When an O atom (bonded to 2 Ga and 1 Zn; 2.60 Å from the defect) at an O vacancy holding two H (charge 0; as two H on metals; the missing O was bonded to 2 Ga and 1 Zn; nearest metals Ga at 1.7 Å, Ga at 1.9 Å, Zn at 2.0 Å, Ga at 3.0 Å and Ga at 3.2 Å) in Ga-Zn-O in the amorphous phase (Ga:Zn at. ratio 5:1) is calculated with HSE06 on r2SCAN geometries (remark: such values missed their lab check; a learned potential made the glass), the ¹⁷O C_Q is 4.73 MHz.

When an O atom (bonded to 2 In and 1 Ga; 3.28 Å from the defect) at an O vacancy holding one H (charge -1; as H on metal; the missing O was bonded to 3 In and 1 Ga; nearest metals In at 1.6 Å, Ga at 1.7 Å, In at 2.4 Å, In at 2.4 Å and Ga at 3.6 Å) in In-Ga-O in the amorphous phase (In:Ga at. ratio 1:1) is calculated with r²SCAN (remark: such values missed their lab check; a learned potential made the glass; metals trap two of the electrons, and in HSE06 such forms are almost never as stable as charge +1), the ¹⁷O C_Q is 4.20 MHz and the η (EFG) is 0.72.

When an O atom (bonded to 2 In and 1 Zn; 3.76 Å from the defect) at two interstitial H from a split H2 (charge 0; as one H on metal and a hydroxyl; the metals nearest to either H are In at 1.9 Å, Zn at 2.4 Å, Zn at 2.4 Å, Zn at 2.5 Å and Zn at 2.5 Å) in amorphous indium gallium zinc oxide with an atomic ratio of In:Ga:Zn = 2:1:2 is calculated with LAK on r2SCAN geometries (remark: such values missed their lab check; a learned potential made the glass), the ¹⁷O C_Q is 4.49 MHz.

We ran LAK on r2SCAN geometries on an O atom (bonded to 3 In and 1 Zn; 3.53 Å from the defect) at interstitial H (charge -1; as a hydroxyl; nearest metals Zn at 2.3 Å, Zn at 2.4 Å, Zn at 2.7 Å, In at 2.7 Å and In at 3.0 Å) in In-Zn-O in the amorphous phase (In:Zn at. ratio 2:1) (remark: such values missed their lab check; a learned potential made the glass; it may ionize in a larger cell; metals trap two of the electrons, and in HSE06 such forms are almost never as stable as charge +1) and found that its ¹⁷O C_Q is 2.77 MHz.